First-principles data

Experiment gives AlCTi2 (P63/mmc) a band gap of 0 eV (MAX phase, a metal, no gap). When H-phase AlCTi$_{2}$ is calculated with r²SCAN+SOC, the theoretical energy band gap is 0.00 eV.
When ordered LaSn$_{0.5}$Ge$_{0.5}$ (Pm) is calculated with HISS, the theoretical energy band gap is 0.00 eV.
When AuNb$_{6}$Rh (Pm$\bar{3}$) is calculated with HSE03, the theoretical energy band gap is 0.00 eV.
We ran HSEsol on Nb2ReZn (P4/mmm) and found that its theoretical energy band gap is 0.00 eV.
We ran HSEsol on MgLu2HfO6 (R-3) and found that its theoretical energy band gap is 5.98 eV.
We ran DFT-PBEsol on ordered Si$_{1.5}$Sn$_{0.25}$Ge$_{0.25}$C (Cm) and found that its theoretical energy band gap is 0.00 eV.
When CaCdMgSb$_{2}$ (Cm) is calculated with HSE06@PBE, the theoretical energy band gap is 1.17 eV.
We ran HSE06+D3(BJ) on ordered YClI$_{1.5}$Br$_{0.5}$ (P1) (cell parameters taken from Sc$_{2}$Cl$_{2}$I$_{3}$Br) and found that its theoretical energy band gap is 3.14 eV.
When V4Co4SiGe3 (P-43m) (at 16 GPa) is calculated with AK13, the theoretical energy band gap is 0.80 eV.
When Cd2ZnS3 (Cmc21) is calculated with DFT-PBEsol, the theoretical energy band gap is 1.29 eV.
When ordered MoAs$_{0.4}$P$_{0.6}$ (P$\bar{6}$m2) is calculated with DFT-HSE06, the theoretical energy band gap is 0.00 eV.
When Pd$_{3}$S$_{3}$Se$_{2}$Te (Cm) is calculated with DFT-HSE06, the theoretical energy band gap is 0.00 eV.
When Sr2CP2BrI (Cm) is calculated with DFT-HSE06, the theoretical energy band gap is 2.12 eV.
When MgCdZn2TeSe3 (Cm) (+2.25% shear strain between [010] and [001]) is calculated with DFT-HSE06, the theoretical energy band gap is 2.15 eV.
We ran DFT-HSE06 on C$_{3}$Hf$_{2}$NNb$_{2}$ (Pmmm) and found that its theoretical energy band gap is 0.00 eV.
When La2YRu3Si6 (C2/m) is calculated with DFT (LDA), the theoretical energy band gap is 0.00 eV.
We ran N12-SX on FrCsAgInCl6 (F-43m) and found that its theoretical energy band gap is 2.20 eV.
We ran vdW-DF-cx on LaPdGa (Imm2) and found that its theoretical energy band gap is 0.00 eV.
We ran DFT-r2SCAN on Mg4CdZnO6 (P-3m1) (-2.4% uniaxial strain along [0001], other dimensions held) and found that its theoretical energy band gap is 3.02 eV.
We ran DFT-r2SCAN on AuLaSe$_{2}$ (C2/m) and found that its theoretical energy band gap is 1.36 eV.
When Na2TaBiO6 (R3) (at 8 GPa) is calculated with GLLB-SC, the theoretical energy band gap is 3.63 eV.
When H$_{4}$Sn (C2/c) (P = 2 GPa) is calculated with rVV10, the theoretical energy band gap is 3.73 eV.
We ran DFT-r2SCAN on Cu$_{3}$Ta (P4/mmm) (cell parameters taken from FeCu$_{3}$) and found that its theoretical energy band gap is 0.00 eV.
We ran DFT-r2SCAN on GaPtZr (P6$_{3}$/mmc) (-0.75% uniaxial deformation along [11$\bar{2}$0]) and found that its theoretical energy band gap is 0.00 eV.